Relaxed structures from a DFT study of interstitial O near the interface of Al2O3 on cation-terminated In0.5Ga0.5As(001)

They can include metastable forms and reference structures, such as a clean host or a free molecule. Learned potentials proposed many of the starting structures, and made any amorphous part.

A periodic cell (Al116As96Ga56H4In56O197), relaxed in HSE06:
525
Lattice="11.849 11.7451 0 -11.849 11.7451 0 0.4268 0.5867 31.418" pbc="T T T"
In -5.315 5.702 0.01
In -5.34 17.425 0.028
Ga -2.773 3.128 0.056
O -3.94 10.576 0.101
O 7.897 10.6 0.131
In 0.586 11.84 0.121
In -11.286 11.854 0.08
Ga -2.759 14.879 0.05
Ga 2.655 3.38 0.231
In -0.407 6.583 0.248
Ga 2.726 15.074 0.252
In -0.42 18.372 0.273
In 6.152 11.79 0.462
In -5.643 11.742 0.587
Ga 2.968 9.13 0.849
Ga -8.855 9.152 0.822
Ga -2.853 9.284 0.835
Ga 8.988 9.281 0.846
As 4.408 4.772 1.538
As 4.435 16.517 1.516
As -1.587 4.705 1.643
As -1.576 16.458 1.641
As 7.665 13.545 1.65
As -4.158 13.561 1.676
As -4.284 7.477 1.769
As 1.564 7.453 1.821
As -10.115 13.436 1.823
As -4.293 19.218 1.764
As 1.594 19.212 1.799
As -1.261 10.776 1.876
As 10.586 10.782 1.866
As 1.748 13.431 1.852
As 4.458 10.613 2.019
As -7.399 10.597 2.07
In 0.064 3.22 3.104
In -5.896 15.023 3.073
In 0.07 14.973 3.103
In 5.963 15.019 3.066
Ga 3.125 6.092 3.214
Ga -2.779 12.115 3.234
Ga 9.054 12.108 3.219
Ga -2.927 17.82 3.248
Ga 3.127 17.831 3.194
Ga -2.929 6.071 3.253
In -5.816 8.94 3.326
In 6.034 8.962 3.299
In 0.114 9.108 3.306
In 0.128 20.861 3.287
Ga -8.819 12.1 3.416
Ga 3.05 12.085 3.417
As 1.704 4.626 4.635
As -4.178 10.539 4.633
As 7.668 10.54 4.631
As 1.712 16.374 4.629
As -1.51 1.844 4.71
As -4.299 4.625 4.697
As -1.517 7.579 4.68
As 4.365 7.604 4.747
As -7.353 13.557 4.722
As -1.495 13.594 4.718
As 4.505 13.557 4.718
As -4.298 16.374 4.693
As -1.507 19.331 4.665
As -7.489 7.58 4.756
As -10.148 10.545 4.798
As 1.71 10.537 4.796
In 0.122 6.124 6.117
Ga -2.86 9.075 6.148
Ga 8.994 9.076 6.138
In -5.783 11.994 6.128
In 6.07 11.997 6.13
In 0.126 17.874 6.107
In 0.059 0.312 6.159
Ga -2.898 3.226 6.196
Ga 3.06 3.22 6.17
In -5.844 6.123 6.178
In 6.006 6.135 6.167
Ga -8.797 9.084 6.242
Ga 3.055 9.085 6.248
In 0.072 12.055 6.159
Ga -2.897 14.975 6.192
Ga 3.065 14.963 6.165
As 1.687 1.749 7.631
As -1.497 4.694 7.623
As 4.411 4.683 7.645
As -4.246 7.622 7.621
As 7.608 7.625 7.615
As -7.398 10.567 7.639
As -1.511 10.557 7.617
As 4.453 10.572 7.642
As 10.334 10.555 7.62
As -4.235 13.47 7.646
As 1.693 13.497 7.63
As -1.493 16.443 7.615
As 1.669 19.339 7.649
As 1.67 7.594 7.651
As 7.614 13.469 7.653
As 4.409 16.42 7.653
In 0.081 3.209 9.101
Ga 3.05 6.14 9.109
Ga -2.864 6.161 9.085
In -5.837 9.078 9.112
In 0.064 9.08 9.091
In 6.017 9.08 9.109
Ga -8.794 12.024 9.095
Ga -2.867 12.006 9.111
Ga 3.057 12.027 9.098
Ga 8.98 12.003 9.117
In 6.009 14.947 9.107
In -5.837 14.953 9.098
In 0.081 14.957 9.095
Ga -2.86 17.907 9.079
Ga 3.045 17.883 9.11
In 0.062 20.823 9.091
As -10.19 10.552 10.545
As 1.659 10.557 10.544
As -4.229 16.443 10.547
As -4.233 4.695 10.553
As 1.662 4.7 10.567
As -1.507 7.604 10.581
As 4.427 7.59 10.572
As -4.236 10.537 10.577
As 7.612 10.533 10.584
As -7.437 13.497 10.568
As -1.498 13.478 10.577
As 4.408 13.495 10.579
As 10.35 13.474 10.582
As 1.657 16.444 10.57
As -1.507 19.346 10.581
As 4.423 19.331 10.575
Ga -2.865 3.233 12.018
Ga 3.032 3.234 12.006
Ga -2.891 9.048 12.042
Ga 8.959 9.042 12.046
Ga 3.005 9.052 11.974
In 6.041 12.046 12.027
In -5.805 12.051 12.02
Ga -2.862 14.982 12.015
Ga 3.021 14.977 12.013
Ga 3.001 20.792 11.979
In -5.808 6.145 12.07
In 0.089 6.154 12.079
In 6.05 6.151 12.065
In 0.086 12.007 12.066
In 11.936 12.001 12.067
In 0.085 17.894 12.084
As -7.457 10.52 13.359
As 4.389 10.518 13.368
As 1.65 1.817 13.483
As -1.491 4.655 13.539
As 4.42 4.671 13.483
As 1.661 7.652 13.548
As -1.538 10.507 13.501
As 10.315 10.498 13.502
As -4.232 13.561 13.486
As 1.638 13.564 13.498
As 7.616 13.554 13.491
As -1.497 16.401 13.549
As 4.41 16.409 13.491
As -4.206 7.586 13.578
As -4.202 19.327 13.587
As 1.658 19.389 13.555
Ga -8.778 12.026 14.764
Ga 3.061 12.021 14.772
Ga 3.055 6.132 14.935
In -5.876 9.139 14.882
In 5.979 9.141 14.888
Ga -2.874 12.05 14.9
Ga 8.978 12.04 14.899
Ga 3.041 17.862 14.948
In -0.044 9.011 15.05
In 5.958 14.94 15.001
In -5.876 14.957 14.999
In 0.079 3.228 15.084
Ga -2.839 6.065 15.066
In 0.06 14.971 15.105
Ga -2.832 17.813 15.09
In -0.048 20.744 15.058
As -10.258 10.708 16.213
As 1.58 10.713 16.23
As -4.417 10.77 16.302
As 7.439 10.765 16.311
As -7.337 13.239 16.329
As 4.5 13.225 16.343
As 4.497 7.575 16.382
As 4.494 19.314 16.375
As 1.753 4.719 16.475
As -1.514 13.358 16.512
As 10.364 13.353 16.481
As -4.216 16.285 16.549
As 7.632 16.284 16.521
As 1.745 16.445 16.502
As -1.472 7.456 16.661
As -1.458 19.193 16.687
Ga 2.889 9.059 17.412
Ga 2.892 20.802 17.404
Ga -3.11 9.115 17.487
Ga 8.748 9.109 17.499
Ga 3.045 14.642 17.648
Ga -8.783 14.675 17.619
In -5.447 6.438 17.788
In 6.403 6.447 17.808
In 0.407 0.506 18
In 0.378 12.247 18.021
Ga 8.862 14.566 18.005
Ga -3.015 14.558 18.062
O 1.521 8.003 18.153
O 1.53 19.747 18.157
In 0.463 6.208 18.271
In -5.764 12.141 18.277
In 6.085 12.135 18.287
In 0.498 17.935 18.327
O -4.483 8.156 18.376
O 7.376 8.157 18.397
O 1.606 2.142 18.558
O 1.591 13.863 18.606
O 7.846 13.235 18.924
O -7.513 15.095 18.941
H -2.229 3.718 19.022
O -4.046 13.247 18.999
O 4.32 15.064 18.951
O -9.013 10.022 19.083
O 2.832 10.009 19.092
O -3.107 10.158 19.111
O 8.759 10.156 19.118
H -2.253 15.45 19.084
O 3.382 6.03 19.52
O 3.357 17.742 19.511
Al 1.371 8.973 19.596
O 4.349 12.438 19.6
O -7.492 12.454 19.576
Al 1.379 20.738 19.587
O 0.678 4.646 19.72
Al -4.626 9.282 19.747
O -6.099 10.267 19.679
O 5.747 10.252 19.683
Al 4.585 4.848 19.805
Al 7.235 9.289 19.767
O 0.706 16.357 19.784
Al 4.572 16.569 19.789
O -5.769 17.572 19.8
O 6.058 17.567 19.774
O -0.313 21.088 19.846
O -0.308 9.374 19.858
O -0.267 11.804 19.938
O 11.657 11.772 19.919
Al 1.128 2.986 20.032
Al -1.674 10.634 20.133
Al 10.21 10.635 20.121
Al -7.791 10.799 20.136
Al 4.057 10.782 20.146
Al 1.139 14.693 20.097
O -0.039 6.981 20.451
Al -7.523 14.02 20.541
O -0.045 18.696 20.466
Al 4.388 13.983 20.579
Al 8.033 13.215 20.745
O -0.379 2.501 20.805
Al -3.874 13.216 20.833
O 6.29 13.943 20.889
O -0.397 14.245 20.862
O 2.296 20.057 20.936
O 2.572 2.999 21.032
Al 3.113 6.808 21.01
O 2.293 8.319 20.952
O -5.6 13.96 20.976
Al 3.102 18.538 20.992
O 9.595 12.228 21.105
O 2.601 14.662 21.098
Al 0.467 5.524 21.217
O -4.646 8.191 21.178
O 7.217 8.195 21.202
O -2.334 12.207 21.157
Al -5.638 6.694 21.346
Al -0.814 8.346 21.333
Al 0.453 17.252 21.266
Al -0.81 20.084 21.334
Al 6.221 6.696 21.372
O -2.25 9.495 21.375
O -7.108 15.779 21.392
O 4.763 15.754 21.37
O -2.233 21.268 21.39
O 8.589 14.835 21.49
Al -0.434 12.579 21.639
Al 11.452 12.589 21.61
O -3.296 14.831 21.588
O -8.626 10.614 21.785
O 3.206 10.625 21.793
Al -1.533 3.277 21.939
O 7.374 11.935 21.925
Al 6.731 15.419 21.893
O 2.12 5.661 21.983
O 4.571 6.902 21.989
Al -1.553 15.031 21.996
Al -5.132 15.418 22.004
O 2.129 17.396 21.996
O 4.564 18.643 21.971
O -4.557 11.987 22.089
O -7.661 13.023 22.093
O -0.866 4.906 22.213
O 4.327 12.935 22.175
O -0.894 16.659 22.26
O 6.957 17.165 22.334
Al 3.076 4.086 22.419
O -10.584 12.673 22.373
O 1.251 12.662 22.396
Al 3.076 15.81 22.436
O -4.923 17.173 22.405
O -1.922 7.38 22.46
Al -3.332 8.528 22.471
O 0.365 9.04 22.53
Al 2.185 9.247 22.465
O -1.914 19.141 22.474
Al -3.316 20.296 22.489
O 0.379 20.785 22.514
Al 2.196 20.983 22.453
Al 6.009 12.832 22.61
Al -6.002 12.89 22.596
Al 9.021 11.499 22.795
Al -8.978 12.079 22.826
Al 2.885 12.108 22.818
Al -2.875 11.505 22.858
O -0.973 11.424 23.009
O 10.905 11.429 22.992
O -0.813 2.33 23.253
O -0.818 14.083 23.301
O 6.555 14.435 23.342
Al -1.538 6.02 23.47
O -5.349 14.372 23.461
Al -1.568 17.793 23.523
O 1.64 3.742 23.598
O 2.931 8.101 23.618
O -3.273 9.935 23.642
O 8.599 9.971 23.648
O 1.617 15.487 23.614
O 2.914 19.823 23.611
O 4.183 4.727 23.721
O 4.166 16.471 23.689
Al 1.081 2.052 23.789
Al 3.866 6.554 23.824
O -4.221 7.656 23.804
Al -0.015 10.224 23.805
Al 1.049 13.804 23.795
Al 3.818 18.273 23.775
O -4.183 19.449 23.842
Al -0.003 21.965 23.793
O 8.889 12.901 23.947
Al -4.532 5.956 24.018
O -2.938 12.915 24
O 1.836 22.059 24.044
O 1.819 10.327 24.055
Al -4.619 17.777 24.095
O -2.859 5.174 24.244
O -6.578 12.2 24.266
O -2.898 16.952 24.286
O -0.08 6.371 24.426
O 6.211 12.215 24.38
O -9.064 12.98 24.375
O 2.819 13.027 24.361
O -0.072 18.104 24.451
Al 7.383 13.521 24.573
Al 1.209 5.122 24.689
O 5.374 6.871 24.674
Al -4.43 13.494 24.671
Al 1.201 16.848 24.733
O 5.295 18.486 24.716
O -5.316 11.985 24.936
Al 10.341 13.443 24.915
Al -1.503 13.463 24.968
Al -3.676 8.924 25.066
Al 2.436 8.971 25.073
Al 8.23 8.964 25.085
Al 2.444 20.7 25.07
O 0.265 1.479 25.234
O 2.643 5.974 25.214
O -0.804 9.577 25.237
Al -6.768 16.225 25.224
Al 5.062 16.424 25.233
O 6.829 16.516 25.23
O 2.654 17.678 25.242
O -0.777 21.317 25.227
O 0.271 13.211 25.258
O -5.04 16.505 25.252
O -5.453 9.436 25.437
O 6.409 9.58 25.391
O -2.367 7.598 25.566
O -2.319 19.334 25.552
Al -3.29 4.142 25.725
Al -0.423 7.784 25.686
Al -0.409 19.524 25.704
O -1.585 3.371 25.811
Al -7.953 13.021 25.809
O -1.577 15.133 25.846
Al -3.294 15.911 25.751
Al -6.422 8.065 25.887
Al 5.449 8.192 25.86
Al 6.133 11.253 25.869
Al 3.731 13.223 25.879
O 7.874 14.26 26.031
O -7.121 14.659 26.008
O 4.641 14.797 25.971
O -3.954 14.273 26.114
O 1.273 8.33 26.197
O 3.767 8.755 26.187
O 1.284 20.067 26.205
O 3.767 20.459 26.19
O 1.059 4.329 26.274
O 9.785 12.266 26.293
O 1.065 16.057 26.323
O -2.067 12.281 26.357
Al -5.567 10.893 26.487
O 4.629 11.838 26.548
O 8.644 9.724 26.676
O -3.279 9.759 26.66
Al -1.534 10.535 26.688
Al 10.336 10.532 26.679
Al 0.851 1.056 26.801
O 4.55 5.328 26.823
O -7.084 11.781 26.812
Al 0.79 12.802 26.85
O 4.55 17.121 26.907
Al 2.64 5.123 26.962
Al -2.441 6.648 27.041
O -0.682 6.585 27.032
Al 2.647 16.855 27.014
O 0.302 22.943 27.039
Al -0.371 3.659 27.08
O -5.23 7.396 27.08
O 6.605 7.491 27.055
O 0.294 11.184 27.055
O -9.327 13.172 27.077
O 2.44 13.238 27.13
Al -0.379 15.42 27.135
O -0.677 18.324 27.062
Al -2.439 18.43 27.056
O 7 12.063 27.231
O -3.139 5.07 27.255
O -3.141 16.849 27.269
Al 8.496 13.068 27.385
Al -3.303 13.119 27.498
Al 2.644 8.097 27.567
O -4.738 12.053 27.613
Al 2.64 19.845 27.576
Al -6.993 15.434 27.737
Al 4.867 15.427 27.737
O -0.204 2.066 27.86
O 1.954 6.463 27.947
O -0.236 13.816 27.907
Al -4.152 8.776 27.998
Al 7.669 8.879 28.016
O 1.959 18.212 27.977
O 3.09 3.825 28.146
Al 5.617 6.354 28.08
Al 5.611 18.084 28.147
O -1.015 9.499 28.202
O -5.759 9.698 28.179
O 3.122 15.566 28.214
O -0.975 21.224 28.194
Al 0.296 6.225 28.421
O 4.203 7.553 28.374
O 6.085 9.715 28.418
Al 5.46 12.135 28.359
O 4.204 19.322 28.399
O -2.923 7.48 28.457
Al -6.428 12.28 28.534
O 4.942 13.859 28.477
O 8.675 14.455 28.52
O -5.608 16.421 28.473
O 6.239 16.397 28.524
Al 0.301 17.97 28.452
O -2.952 19.254 28.461
Al 0.432 10.392 28.587
O -6.92 13.962 28.631
O -3.146 14.518 28.599
Al 0.437 22.157 28.573
O -0.075 4.516 28.666
O 2.021 9.521 28.668
Al -8.774 13.745 28.732
Al 7.981 16.009 28.728
Al -3.874 16.059 28.745
O -0.044 16.259 28.717
O 2.036 21.298 28.658
Al 3.119 13.706 28.762
O 9.317 12.127 28.861
O -2.502 12.172 28.974
O 3.756 11.909 29.149
O -8.154 12.009 29.245
Al 10.734 13.092 29.238
Al -6.602 8.636 29.328
Al -1.066 13.081 29.325
Al -1.834 8.515 29.447
Al 5.23 8.565 29.398
O -3.428 9.556 29.447
Al -1.821 20.259 29.443
O 8.489 9.566 29.478
O 6.215 7.129 29.729
O -5.596 7.218 29.719
O -0.348 7.232 29.65
Al -3.783 11.232 29.736
O 0.067 11.72 29.744
O -0.356 18.971 29.674
O 0.028 23.487 29.72
Al -8.792 10.525 29.755
Al 3.074 10.474 29.756
Al 8.131 11.215 29.785
O 6.555 12.043 29.839
O 1.726 2.181 29.913
O 1.764 13.881 29.935
Al 0.638 3.572 30.021
O -5.41 11.953 29.999
Al 0.7 15.299 30.05
O -3.532 4.797 30.44
O -0.946 2.685 30.531
O -7.57 9.462 30.511
O -3.542 16.56 30.468
O 4.219 9.363 30.565
O -0.89 14.428 30.587
H 4.182 14.99 30.701
H -7.727 15.136 30.65
O 1.464 4.696 31.078
O 1.552 16.402 31.095
O -1.411 8.785 31.169
O -1.397 20.549 31.176
O -9.668 10.743 31.26
O 2.213 10.761 31.258
